Computed values

Crystal  Space group  Theory  ⟨d$_{NN}$⟩ (Ir site, 12-fold coordination) [Å]
IrCu$_{5}$  No. 12  PBEsol  2.580
Fe$_{4}$Ir$_{2}$PtNi  No. 12  PBE  2.637
IrAl$_{5}$  No. 12  PBE  2.760
IrNiCu2  Cm  PBEsol  2.568
Ta$_{2}$Ru$_{2}$IrCo$_{3}$  No. 12  PBEsol  2.651